Calculated properties

tetragonal MgRh2Si [P4/mmm, no. 123], mercury incorporated on the magnesium sublattice, substitution level 1/8 by r²SCAN => density of states within about 0.4 eV of the Fermi level 0.293 states/eV per atom
ZnIn2Se4 [I41/amd] by GGA-PBEsol => density of states within about 0.4 eV of the Fermi level 0.230 states/eV per atom
MoPt3 [Pmmm], Ni substituting for Pt (next to 4 Mo and 8 Pt), 8.33% Ni by r2SCAN+rVV10+SOC => density of states within about 0.4 eV of the Fermi level 0.789 states/eV per atom
orthorhombic CaCr2B6 [Immm, no. 71], neutral vacancy on the chromium sublattice, 27-atom host supercell by r2SCAN+rVV10 => density of states within about 0.4 eV of the Fermi level 0.330 states/eV per atom